Calculated properties

r2SCAN run on Ag2ZnSnSTe3 (Cm), I-on-Te substitution (I_Te) (site 2 of 2), 1-in-12 replacement finished: theoretical largest spacing between adjacent energy levels near the Fermi level = 0.240 eV, theoretical gap between the highest occupied and lowest unoccupied levels = 0.000 eV
PBEsol run on AuCd-type MoPt (110) surface, 4.6 Å thick finished: surface energy σ = 2.9 J/m²
r2SCAN run on Cs2Al2P2O9 (P-1), neutral vacancy on the P sublattice (V_P), 45 atoms per supercell, pure elements as reference finished: E_f = 12.8 eV
HSE12s run on Mn2CoAl2B2 (manganese cobalt aluminum boride) (Cmmm), (100) surface plane, 5.7 Å thick finished: net magnetization = 1.1 μ_B/atom